With r²SCAN, we obtain for an In atom (neighbours O at 2.09, 2.17, 2.17, 2.19 and 2.26 Å; nearest metal Ga at 3.04 Å; 2.43 Å from the defect) at an O vacancy (charge +1; the missing O was bonded to 2 In and 1 Ga; nearest metals Ga at 1.9 Å, In at 2.1 Å, In at 2.4 Å, Ga at 3.0 Å and Ga at 3.4 Å) in amorphous indium gallium oxide with an atomic In:Ga ratio of 1:2 (remark: a learned potential made the glass; this form is never the stable one in HSE06) a net s spin on the atom (in its PAW sphere) of 0.002 electrons, a net p spin on the atom (in its PAW sphere) of 0.000 electrons and a net d spin on the atom (in its PAW sphere) of 0.000 electrons.

Calculations on a Zn atom (neighbours O at 1.90, 1.91, 2.07 and 2.42 Å; nearest metal Zn at 2.85 Å; 2.22 Å from the defect) at an O vacancy (charge +1; the missing O was bonded to 1 In, 1 Ga and 2 Zn; nearest metals Ga at 1.9 Å, Zn at 2.2 Å, Zn at 2.2 Å, In at 2.9 Å and Ga at 3.2 Å) in amorphous oxide with a metal composition of In:Ga:Zn = 4:2:3 with LAK on r²SCAN geometries (remark: a learned potential made the glass; this form is never the stable one in HSE06) yield a net s spin on the atom (in its PAW sphere) of 0.008 electrons, a net p spin on the atom (in its PAW sphere) of 0.018 electrons and a net d spin on the atom (in its PAW sphere) of 0.011 electrons.

With r²SCAN, we obtain for an In atom (neighbours O at 2.13, 2.14, 2.30, 2.33 and 2.35 Å; nearest metal Zn at 2.92 Å; 2.11 Å from the defect) with the most spin in its sphere at an O vacancy (charge +1; the missing O was bonded to 2 In and 2 Zn; nearest metals Zn at 2.0 Å, In at 2.1 Å, In at 2.3 Å, Zn at 2.4 Å and In at 3.2 Å) in amorphous oxide with a metal composition of In:Ga:Zn = 1:1:2 (remark: a learned potential made the glass; this form is never the stable one in HSE06) a net s spin on the atom (in its PAW sphere) of 0.075 electrons, a net p spin on the atom (in its PAW sphere) of 0.047 electrons and a net d spin on the atom (in its PAW sphere) of 0.004 electrons.

With LAK on r²SCAN geometries, we obtain for an H atom (neighbours Zn at 1.82 Å (which has 4 O), Zn at 1.82 Å (4 O); nearest O at 2.35 and 2.65 Å) at interstitial H (charge 0; as H on metal; nearest metals Zn at 1.8 Å, Zn at 1.8 Å, Zn at 2.9 Å, Zn at 3.1 Å and In at 3.6 Å) in amorphous In-Zn oxide (In:Zn = 1:1) (remark: a learned potential made the glass; this form is never the stable one in HSE06) a net s spin on the atom (in its PAW sphere) of 0.185 electrons.